low-density a-InGaZnO4 model with ρ = 5.24 g·cm⁻³, Zn atom (neighbours O at 1.91, 1.96, 2.00 and 2.29 Å; nearest metal Zn at 2.97 Å; 1.93 Å from the defect) at an O vacancy (charge +2; the missing O was bonded to 1 Ga and 2 Zn; nearest metals Zn at 1.9 Å, Zn at 2.0 Å, Ga at 2.2 Å, Zn at 3.3 Å and Ga at 3.5 Å)
functional: r²SCAN
remark: such values missed their lab check; a learned potential made the glass
quadrupole coupling C_Q of ⁶⁷Zn: 22.0 MHz
field-gradient asymmetry η: 0.27

wurtzite GaN (P63mc), interstitial H next to interstitial N, charge +1, spin 1/2, about C1 symmetry, nucleus: Ga with 4 N at 1.90 to 1.94 Å, 1.92 Å from the atom with the most spin
functional: HSE06
quadrupole coupling eQVzz/h of ⁶⁹Ga: 24.9 MHz
field-gradient asymmetry η: 0.87
net spin on the atom (in its Voronoi cell): -0.004 electrons
net s spin on the atom (in its PAW sphere): -0.004 electrons
net p spin on the atom (in its PAW sphere): -0.010 electrons
net d spin on the atom (in its PAW sphere): 0.005 electrons

Si–O bond-breaking reaction of the SiO2 model cluster Si(OSiH3)2F-OSiH3 with HF and H3PO4 in water, associative route in 1 M pre-associated etchant with 3 extra explicit solvent waters
functional: ωB97M-V/SMD//B3LYP-D4
remark: this method missed its lab check
gas-phase electronic part of the Gibbs energy barrier at 25 °C: -35.8 kJ/mol
continuum solvation part of the Gibbs energy barrier at 25 °C: 19.2 kJ/mol
zero-point part of the Gibbs energy barrier at 25 °C: 11.4 kJ/mol
thermal enthalpy part of the Gibbs energy barrier at 25 °C: -3.6 kJ/mol
entropic (-TΔS) part of the Gibbs energy barrier at 25 °C: 68.8 kJ/mol

2×1-reconstructed Si(100) with both atoms of each dimer terminated by one H apiece, reaction Si-H* + MoO2Cl2 → Si-Cl* + MoHO2Cl, surface cell area 1.18 nm²
functional: HSE06-D3(BJ)//r²SCAN+rVV10
remark: r2SCAN+rVV10 missed its lab check on barriers
transition-state energy (relative to the separated reactants): 0.31 eV

aqueous half-reaction [Ce(SO4)2(H2O)5] + H2O + e⁻ ⇌ [Ce(SO4)2(H2O)6]⁻, ligand, in any protonation state: sulfate
functional: PBE0-D3(BJ)/SMD//B3LYP-D4 with 12 explicit outer waters
remark: the method's mean absolute error on like measurements is 0.19 V
standard reduction potential vs SHE: 1.77 V

bcc-Mo(110)/TiN/bcc-Mo(110) with a roughly 10 Å melt-quenched TiN layer, small samples, N = 3, lowest-energy one taken, film stack named from the bottom layer upward, close-packed directions parallel
functional: RPBE
remark: the same calculation in r2SCAN missed its lab check; a learned potential made the glass; the film has reacted with the leads
rigid work of separation (at the weakest rigid cut): 4.00 J/m²
relaxed work of separation (at the weakest rigid cut): 2.56 J/m²
rigid work of separation (between the lower Mo and the TiN): 5.78 J/m²
rigid work of separation (between the TiN and the upper Mo): 4.21 J/m²

intact In–O bond near the amorphous SiO2/amorphous InGaZnO4 interface, 1.8 Å into the amorphous InGaZnO4 from interface 1, total charge 0, reaction: among the atoms of In-O + HF, a step that breaks In-O, In-O, Zn-O, Zn-F, Zn-O and O-H and forms In-O, In-F, Zn-O, Zn-O and O-H
functional: r²SCAN+rVV10 + transition-state theory with a kT/h prefactor
remark: one path at one site in one model; a more direct path may be much lower; may include a change elsewhere in the stack; not checked against measurements
log10 of the zero-point-corrected forward rate per second (at 125 °C): 0.2
log10 of the zero-point-corrected forward rate per second (at 400 °C): 5.6
log10 of the zero-point-corrected reverse rate per second (at 125 °C): -0.2
log10 of the zero-point-corrected reverse rate per second (at 400 °C): 5.4

zinc blende Si0.5Ge0.5, point defect Si_i, atomically ordered alloy, global-minimum geometry for each charge state q
functional: r²SCAN
remark: not checked against measurements
lowest principal value of the elastic dipole (positive if it expands the crystal) (charge 0): 3.3 eV
middle principal value of the elastic dipole (positive if it expands the crystal) (charge 0): 6.3 eV
highest principal value of the elastic dipole (positive if it expands the crystal) (charge 0): 14.4 eV

bare TiN(100) versus amorphous SiO2 with 4.1 OH per nm², initial uptake of MoCl5 after the inhibitor (dimethylamino)trimethylsilane (100 Pa; a full layer wherever it stays), precursor pressure at the surface 10 Pa
functional: transition-state theory on r²SCAN+rVV10 (no better than guessing on published processes)
remark: this method missed its lab check on sticking probabilities; first steps on ideal surfaces, not a film's selectivity; one patch of a glass that a learned potential made; the slab has a lower form; this approach missed its lab check on selectivity
log10 of the uptake rate on TiN(100) over that on SiO2 (250 °C): 16.2

D022 VNi3
functional: r²SCAN + Boltzmann transport
remark: this method missed its lab check
phonon-limited resistivity at 373 K (along a): 18.1 μΩ cm
phonon-limited resistivity at 373 K (along c): 16.8 μΩ cm
phonon-limited resistivity at 373 K (averaged over directions): 17.6 μΩ cm

amorphous oxide with a metal composition of In:Ga:Zn = 2:1:3, In atom (bonded to 5 O; 3.58 Å from the defect) at an O vacancy holding one H (charge +1; as H on metal; the missing O was bonded to 1 In, 2 Ga and 1 Zn; nearest metals Ga at 1.8 Å, Zn at 2.0 Å, Ga at 2.3 Å, In at 2.6 Å and In at 3.3 Å)
functional: r²SCAN
remark: not checked against measurements; a learned potential made the glass; without the cell's charged background, about 0.2 eV higher per unit of positive charge; with the core hole its sign may differ
initial-state In 1s binding-energy shift (relative to its element's mean in the defect-free film): 0.17 eV
initial-state In 1s binding-energy shift (relative to the same atom without the defect): 0.00 eV

gaseous PH2I
functional: PBE0-D3(BJ)
dipole moment: 1.25 D
HOMO energy: -7.23 eV
calculated HOMO-LUMO gap: 5.37 eV
zero-point energy: 46.5 kJ/mol
standard entropy at 298 K: 276 J/(mol K)
harmonic wavenumber of the strongest infrared band: 2410 cm-1